Calculated properties

At the DFT-PBEsol level, Ba2HfZrSe6 (P-3m1) shows a ΔEf of -1.6 eV atom⁻¹. According to DFT-r2SCAN, NiTi2P2O10 (P2_1/c, no. 14) has a net magnetic moment μ of 0.1 μ_B/atom. According to PET-OMAD-S (machine-learned potential), ZrW5N6 (P-31m, no. 162) (+0.5% uniaxial strain along [1-100]) has a V/N of 10 A^3/atom. According to GLLB-SC, YScGaN3 (Cm, no. 8) has a theoretical direct band gap of 2.537 eV. At the PET-OMat-S (machine-learned potential) level, Mg2PdZn (P4/mmm) (+0.5% uniaxial strain along [001]) shows a lowest optical phonon frequency at Γ (imaginary shown as negative) of 97.45 1/cm. At the HSE06@PBE level, ordered MoS1.5Se0.5 (P3m1, no. 156) (+3.6% uniaxial strain along [1-100]) shows a theoretical direct band gap of 1.762 eV. According to revPBE+D3(BJ), CaZn5O6 (P3m1, no. 156) has a ΔEf of -1.6 eV atom⁻¹. According to DFT (LDA), TiNi2Al (Fm-3m) has a mean density of states in a window of roughly ±0.2 eV centred on EF of 0.846 states/eV per atom, a mean magnitude of the group velocity on the Fermi surface of 3.080 10⁵ m/s, a G_VRH of 73.75 GPa, an E_VRH of 196.4 GPa, a C11 of 250.5 GPa and a C12 of 166.4 GPa. In experiments on TiNi2Al (phase not stated), the Young's modulus is 262.3 GPa (reaction phase in brazed joint, nanoindentation). According to PET-OMat-S (machine-learned potential), Pd3Cd3Sb2 (Pm, no. 6) has a G_VRH of 15.69 GPa and an E_VRH of 43.96 GPa. According to DFT-PBEsol, Sc3GaAl2N6 (Cm, no. 8) (+2.25% shear strain between [100] and [001]) has a mean NN distance of 1.957 Å, a shortest Sc–neighbor distance in the first coordination shell of 2.030 Å and a maximum distance from Sc to its first-shell neighbors of 2.164 Å. At the PBE+U level, Ca2CdCrO5 (Cc) shows a net magnetic moment μ of 0.2 μ_B/atom. At the DFT-PBEsol level, Cs2HgGeCl6 (Amm2, no. 38) (+1.5% uniaxial strain along [001]) shows a maximum distance from Cl to its first-shell neighbors of 2.670 Å and an average transverse strain of -0.400 %.